Calculated properties

We ran r²SCAN+rVV10 on a single Na adatom on Si(100)-(2×1), with one OH and one H on each dimer, and every OH on the same side of the row (remark: this method missed its lab check on metal adatoms) and found that its adsorption energy from the free atom, in one structure with a surface group's bond to H opened is 0.286 eV.